Compound  Space group  Case  Theory  Remark  Result  observed
Al4PAsBiSb  Pm  -  PET-MAD-S 1.6+D3(BJ) (machine-learned potential)  -  volume 25.6 Å³/atom  -
ReTe2  P-6m2  on the lattice of WTe2  rev-vdW-DF2+SOC  doubtful  density of electronic states g(E) within roughly 0.4 eV on either side of the Fermi level 0.907 states/eV per atom; maximum local spin moment 0.130 Bohr magnetons; max. abs. orbital moment on a single atom 0.046 Bohr magnetons  -
MoRh5 intermetallic  Cmmm  -  DFT-PBEsol  -  lowest ω_opt(Γ) (< 0 if imaginary) 129.9 cm-1  -
Cd4ZnSTeSe3  C2  -  DFT-r2SCAN  -  minimum distance from Cd to its nearest neighbors 2.558 Å; d_max from Cd to its first coordination shell 2.795 Å  -
Cd6S2SeTe3  Cm  -  WC  doubtful: it includes the strain energy of another functional's geometry  formation energy per atom -0.46 eV atom⁻¹  -
MgHfSi2O7  C2  -  mBJ  -  m_e* 1.55 m0  -
hafnium tantalum selenide (Hf2TaSe6)  R-3  ε_biax = +1.6% in the (0001) plane  rev-vdW-DF2  -  density of electronic states g(E) within roughly 0.2 eV on either side of the Fermi level 0.442 states/eV per atom; energy relative to the unstrained structure 5.243 meV/atom; average in-plane stress (tensile positive) 2.189 GPa  -
high quartz (SiO2)  -  uniaxial strain ∥ [0001]: -0.8%  DFT-r2SCAN  -  lattice parameter a 5.079 Å; unit-cell edge length c 5.500 Å; theoretical density 2.436 g/cm³; mean nearest-neighbour distance 1.608 Å; minimum distance from O to its nearest neighbors 1.608 Å; d_max from O to its first coordination shell 1.608 Å  unstrained SiO2 (α-quartz (high-temperature form), P6222): density = 2.52 g/cm³; unstrained SiO2 (β-quartz, P6222): a = 5, c = 5.5 Å
La3Au3AsP2H3  R3  -  PET-MAD-S 1.6 (machine-learned potential)  -  K_0 82 GPa  -
NaGaGeSe4  I-4  on the lattice of AgGaGeSe4  DFT-PBEsol  -  K_0 36 GPa  -
PbMg2Cl6  P-31m  -  BEEF-vdW  -  median optical transition energy 9.010 eV  -
Co2CuSn intermetallic  Fm-3m  -  DFT-PBEsol  -  volume 12.6 Å³/atom  -
Pt5Mn  P4/mmm  -  LDA (VWN)  not the ground state  density of electronic states g(E) within roughly 0.2 eV on either side of the Fermi level 1.431 states/eV per atom; spin polarization P close to the Fermi level 13.89 %; maximum local spin moment 3.501 Bohr magnetons  -
strontium mercury germanide (SrHg4Ge3)  P4/mmm  -  DFT-r2SCAN  -  theoretical density 9.403 g/cm³; mean nearest-neighbour distance 2.805 Å; lattice parameter a 4.917 Å; unit-cell edge length c 8.092 Å; mean distance d_avg of the 5 nearest atoms from the Hg site 2.875 Å  -
hafnium molybdenum titanium oxide (Hf2MoTiO8)  C222  -  DFT (LDA)  doubtful: it includes the strain energy of another functional's geometry  formation energy per atom -3.39 eV atom⁻¹  -
Cu3Co4Ni5 intermetallic  Pmm2  -  LAK  -  theoretical band gap 0.00 eV  -
Al4ZrGeO10  Amm2  -  DFT-r2SCAN  -  volume 10.5 Å³/atom  -
CdZnTe2  Pna21  -  DFT-r2SCAN  -  theoretical lowest direct band-gap energy E_dir 1.461 eV  -
Hf4CN3  C2/c  [010]–[100] shear strain: +1.5%  optB88-vdW  -  density of electronic states g(E) within roughly 0.4 eV on either side of the Fermi level 0.266 states/eV per atom  -
MnFe2PdNi2 intermetallic  Pmmm  at p = 1.5 GPa  DFT-PBEsol  -  density of electronic states g(E) within roughly 0.4 eV on either side of the Fermi level 0.965 states/eV per atom; maximum local spin moment 2.868 Bohr magnetons  -
sodium nickel thallium fluoride (NaNiTl2F6)  I4/mmm  -  SOGGA  -  maximum local spin moment 0.765 Bohr magnetons  -
MoFeCo4Al2  R-3m  -  DFT-PBEsol  -  formation energy per atom -0.27 eV atom⁻¹  -
strontium zinc oxide (SrZnO2)  R-3m  ε_biax = -2% in the (10-10) plane  DFT-PBEsol  -  hole conductivity effective mass (directional harmonic mean) 1.307 m0; energy relative to the unstrained structure 6.839 meV/atom; average in-plane stress (tensile positive) -2.862 GPa  -
Rh5Ni intermetallic  Cmmm  with the lattice vectors of Rh5Pt  HSEsol  -  density of electronic states g(E) within roughly 0.2 eV on either side of the Fermi level 0.699 states/eV per atom; spin polarization P close to the Fermi level -8.49 %; maximum local spin moment 1.222 Bohr magnetons  -